{"compound": "Li5La5Si4N12", "space_group": "P-4b2, #117", "system": "Cr incorporated on the Li sublattice (Cr_Li), 2c site (0, 0.5, 0)", "method": "DD-RSH-CAM", "transition level above valence band (+3/+2) [eV]": 0.75, "transition level below conduction band (+3/+2) [eV]": 3.24, "transition level above valence band (+2/+1) [eV]": 1.67, "transition level below conduction band (+2/+1) [eV]": 2.32, "transition level above valence band (+1/0) [eV]": 2.95, "transition level below conduction band (+1/0) [eV]": 1.05}
{"compound": "monoclinic ZrO2", "space_group": "P21/c", "system": "Ca on Zr's site next to Ca on Zr's site", "method": "DFT-HSE06", "remark": "the host may rearrange around Ca_Zr–Ca_Zr(-2)", "transition level above valence band (-2/-4) [eV]": 1.98, "transition level below conduction band (-2/-4) [eV]": 3.23}
{"compound": "ScOCl", "space_group": "Pmmn, #59", "system": "Cl self-interstitial (Cl_i)", "method": "DFT-HSE06", "transition level above valence band (+1/0) [eV]": 1.92, "transition level below conduction band (+1/0) [eV]": 4.07, "transition level above valence band (0/-1) [eV]": 2.15, "transition level below conduction band (0/-1) [eV]": 3.85}
{"compound": "Ba4SeS3", "space_group": "Cmmm, #65", "system": "Ba-site vacancy (V_Ba), Wyckoff position 4j (0, 0.25, 0.5)", "method": "DFT-HSE06", "transition level above valence band (+2/-2) [eV]": 0.93, "transition level below conduction band (+2/-2) [eV]": 2.06}
{"compound": "IrS2", "space_group": "Pnma, #62", "system": "N incorporated on the S sublattice (N_S), 4c site (0.26, 0.25, 0.68)", "method": "DFT-HSE06", "transition level above valence band (0/-1) [eV]": 0.05, "transition level below conduction band (0/-1) [eV]": 1.08}
{"compound": "CaAl2O4", "space_group": "P21/c, #14", "system": "antisite Ca on the Al sublattice (Ca_Al), Wyckoff position 4e at (0.3, 0.1, 0.89)", "method": "DFT-HSE06", "transition level above valence band (+2/+1) [eV]": 0.03, "transition level below conduction band (+2/+1) [eV]": 6.23, "transition level above valence band (+1/-1) [eV]": 1.96, "transition level below conduction band (+1/-1) [eV]": 4.30}
{"compound": "4H-SiC", "space_group": "P63mc", "system": "vanadium (V, which isn't a vacancy) on Si's site next to interstitial C", "method": "DFT-HSE06", "remark": "at or just beyond a band edge in HSE06", "transition level above valence band (-1/-2) [eV]": 3.23, "transition level below conduction band (-1/-2) [eV]": -0.09}
{"compound": "Ca4GeN4", "space_group": "P21/c, #14", "system": "N-site vacancy (V_N), Wyckoff position 4e at (0.09, 0.75, 0.51)", "method": "r2SCAN with HSE06 band edges", "remark": "further charges may be stable", "transition level above valence band (+3/+2) [eV]": 0.47, "transition level below conduction band (+3/+2) [eV]": 1.99, "transition level above valence band (+2/+1) [eV]": 0.83, "transition level below conduction band (+2/+1) [eV]": 1.62, "transition level above valence band (+1/0) [eV]": 2.43, "transition level below conduction band (+1/0) [eV]": 0.02}
{"compound": "tetragonal GeO2", "system": "Ga incorporated on the Ge sublattice complexed with Ga incorporated on the Ge sublattice (Ga_Ge–Ga_Ge)", "method": "DFT-r2SCAN", "transition level above valence band (-1/-2) [eV]": 0.27}
{"compound": "CsErCdTe3", "space_group": "Cmcm", "system": "Zr on Er's site", "method": "r2SCAN+rVV10 with HSE06 band edges", "remark": "4f levels left out", "transition level above valence band (+1/0) [eV]": 1.13, "transition level below conduction band (+1/0) [eV]": 1.07, "transition level above valence band (0/-1) [eV]": 1.91, "transition level below conduction band (0/-1) [eV]": 0.29}
{"compound": "brannerite-type MgV2O6", "space_group": "C2/m, #12", "system": "Si incorporated on the vanadium sublattice (Si_V)", "method": "r2SCAN with HSE06 band edges", "transition level above valence band (+2/+1) [eV]": 1.11, "transition level below conduction band (+2/+1) [eV]": 3.05, "transition level above valence band (+1/0) [eV]": 1.22, "transition level below conduction band (+1/0) [eV]": 2.93, "transition level above valence band (0/-1) [eV]": 1.61, "transition level below conduction band (0/-1) [eV]": 2.55}
{"compound": "Cu2MgSiSe2S2", "space_group": "Fmm2, #42", "system": "Se-site vacancy (V_Se)", "method": "DFT-HSE06", "transition level above valence band (+2/0) [eV]": 0.25, "transition level below conduction band (+2/0) [eV]": 2.16}
{"compound": "BaMo4O8(PO4)2", "space_group": "I-42m", "system": "Pr on Ba's site", "method": "r2SCAN with HSE06 band edges", "remark": "further charges may be stable; 4f levels left out", "transition level above valence band (+1/0) [eV]": 1.76, "transition level below conduction band (+1/0) [eV]": 1.45}
{"compound": "BiSbTe3", "space_group": "R3m, #160", "system": "F incorporated on the Te sublattice (F_Te), position 3a, x/a = 0, y/b = 0, z/c = 0.39", "method": "DFT-HSE06", "transition level above valence band (+1/0) [eV]": 0.64, "transition level below conduction band (+1/0) [eV]": 0.00}
{"compound": "SrNH", "space_group": "Pnma", "system": "Na on Sr's site", "method": "DD-RSH-CAM", "transition level above valence band (+1/-1) [eV]": 1.08, "transition level below conduction band (+1/-1) [eV]": 3.03}
{"compound": "LiCa7Ge3H3", "space_group": "Pnma, #62", "system": "antisite Ca on the Li sublattice (Ca_Li)", "method": "DFT-HSE06", "transition level above valence band (+1/0) [eV]": 1.23, "transition level below conduction band (+1/0) [eV]": 0.01}
{"compound": "α-quartz SiO2", "space_group": "P3221", "system": "Al on Si's site next to Zr on Si's site", "method": "PBE0", "remark": "the host may rearrange around Al_Si–Zr_Si(+1)", "transition level above valence band (+1/0) [eV]": 0.57}
{"compound": "ZnO", "space_group": "P63mc, #186", "system": "Pm incorporated on the Zn sublattice (Pm_Zn), 2b position, fractional coordinates 1/3, 2/3, 0.17", "method": "r2SCAN with HSE06 band edges", "remark": "4f levels left out", "transition level above valence band (+1/0) [eV]": 2.41, "transition level below conduction band (+1/0) [eV]": 0.03}
{"compound": "BaLaAuSeS2", "space_group": "Cmcm, #63", "system": "Zr incorporated on the La sublattice (Zr_La)", "method": "DFT-HSE06", "remark": "further charges may be stable", "transition level above valence band (+1/0) [eV]": 1.91, "transition level below conduction band (+1/0) [eV]": 0.52}
{"compound": "BaGa4O7", "space_group": "Pmn21, #31", "system": "Ni incorporated on the Ga sublattice (Ni_Ga), Wyckoff 4b, (x, y, z) = (0.25, 0.19, 0.48)", "method": "DFT-HSE06", "remark": "further charges may be stable", "transition level above valence band (+2/0) [eV]": 0.39, "transition level below conduction band (+2/0) [eV]": 4.19, "transition level above valence band (0/-1) [eV]": 2.35, "transition level below conduction band (0/-1) [eV]": 2.23}
{"compound": "Hf2Pd2AlSb", "space_group": "I-42d", "system": "Se on Sb's site", "method": "DFT-HSE06", "transition level above valence band (+1/0) [eV]": 0.67, "transition level below conduction band (+1/0) [eV]": 0.01}
{"compound": "Ba5Pt2O9", "space_group": "P321", "system": "interstitial O", "method": "DFT-HSE06", "remark": "further charges may be stable", "transition level above valence band (0/-2) [eV]": 1.56, "transition level below conduction band (0/-2) [eV]": 2.12}
{"compound": "La3ZnAlS7", "space_group": "P63, #173", "system": "In incorporated on the Zn sublattice (In_Zn)", "method": "r2SCAN with HSE06 band edges", "remark": "further charges may be stable", "transition level above valence band (+1/0) [eV]": 2.23, "transition level below conduction band (+1/0) [eV]": 1.08, "transition level above valence band (0/-1) [eV]": 2.32, "transition level below conduction band (0/-1) [eV]": 0.99}
{"compound": "diamond cubic Si", "space_group": "Fd-3m", "system": "interstitial Mn", "experimental value": "Si (Fd-3m): defect level above the valence band = 0.25 eV (for Mn, double donor, +/++, interstitial), defect level above the valence band = 0.26 eV (for Mn, donor, ++/+, interstitial), defect level above the valence band = 0.75 eV (for Mn, donor (0/+), interstitial), defect level below the conduction band = 0.42 eV (for Mn, donor, 0/+, interstitial)", "method": "DFT-HSE06", "transition level above valence band (+2/+1) [eV]": 0.41, "transition level below conduction band (+2/+1) [eV]": 0.74, "transition level above valence band (+1/0) [eV]": 0.96, "transition level below conduction band (+1/0) [eV]": 0.18}